Computed values

Q: What does HSE give for interstitial H near the interface of SiO2 on Si0.75Ge0.25(110) strained to Si (0.6 Å into the Si0.75Ge0.25 from interface 2, bonded to 2 Si at charge +1, bonded to 1 Si at charge -1) (remark: one site in one model; a metastable level; this method missed its lab check)?
A: The transition level above valence band of Si0.75Ge0.25 (+1/0) is 0.60 eV, the transition level below conduction band of Si0.75Ge0.25 (+1/0) is 0.29 eV, the transition level above valence band of amorphous SiO2 (+1/0) is 4.47 eV, the transition level below conduction band of amorphous SiO2 (+1/0) is 3.00 eV, the transition level above valence band of Si0.75Ge0.25 (0/-1) is 0.30 eV and the transition level below conduction band of Si0.75Ge0.25 (0/-1) is 0.60 eV.